crystal; symmetry; case; theory; mean bond length d_S–Si from the defect S to its 3 nearest Si atoms (64-atom host supercell, 1×1×1 k-mesh) [Å]
diamond cubic Si; Fd-3m; S on Si's site next to Se on Si's site, charge 0, C3v symmetry; HSE06 at r2SCAN's lattice; 2.296